Computed values

Within HSE06 on r2SCAN geometries, an O vacancy (charge +1; the missing O was bonded to 2 In, 1 Ga and 1 Zn; nearest metals Ga at 1.6 Å, Zn at 2.0 Å, In at 2.1 Å, In at 2.5 Å and Zn at 3.3 Å) in amorphous InGaZnO$_4$ generated with a cooling rate of 3 K/ps (remark: not checked against measurements; a learned potential made the glass; this form is never the stable one in HSE06) is found to have a standard deviation of the whole ESR pattern from In, Ga and H hyperfine splittings of 51.0 mT, a standard deviation of the whole ESR pattern from In, Ga and H hyperfine splittings (without the nucleus that adds most) of 23.1 mT and a participation ratio of the spin (as a share of a cell of about 170 atoms) of 0.065.